* AlLa$_{4}$Ge$_{3}$ [Pmm2, #25]: r2SCAN meta-GGA EFG V$_{zz}$ (Al) 1.57 ×10²¹ V/m², η$_{Q}$(Al) 0.66, size of the Al NMR quadrupolar coupling C$_{Q}$ 5.57 MHz, highest nuclear quadrupole resonance frequency of aluminum 1.56 MHz